Calculated properties

Ca3Hg2As4 in C2/m by HSE06 -> volume 24 Å³ per atom
Al₅CoPd₃Pt in Pmm2, orthorhombic by MACE-MPA-0 (machine-learned potential) -> volume 14 Å³ per atom
LiCuZnHfS4 in P222, -1% uniaxial strain along [010] by r2SCAN -> volume 20 Å³ per atom
ordered Sc₄.₅In₁.₅N in P-3m1, trigonal by r2SCAN -> volume 19 Å³ per atom
Pb₇Bi₂ in P-31m, trigonal, ε_biax = -1.6% in the (0001) plane by r2SCAN -> volume 31 Å³ per atom
RhCu₇ in Fm-3m, cubic by PET-MAD-S 1.6 (machine-learned potential) -> volume 12 Å³ per atom
Nb8Sn3AuC4 in Imm2, at 6 GPa by PBEsol -> volume 15 Å³ per atom
GdAuOSe in P4/nmm, tetragonal by r2SCAN -> volume 19 Å³ per atom